Simulation summary

Within PBEsol, tetragonal BGaP2 [P-4m2] is found to have a lowest zone-center optical phonon frequency (negative if imaginary) of 162.5 cm^-1.
Within HSE06, MoSi2-type AlCr2 (-0.8% isotropic strain within the (110) plane) is found to have a lowest zone-center optical phonon frequency (negative if imaginary) of 251.8 cm^-1.
Within r²SCAN, Pd4Au [C2/m] is found to have a lowest zone-center optical phonon frequency (negative if imaginary) of 44.96 cm^-1.
orthorhombic CdMg2Se5Zn2 [Imm2] was studied in r²SCAN, where its lowest zone-center optical phonon frequency (negative if imaginary) equals 40.14 cm^-1, its directionally averaged lattice thermal conductivity κL at 300 K equals 7.106 W/m-K and its mean phonon thermal conductivity κph at 300 K, excluding phonon-isotope scattering equals 7.415 W/m-K.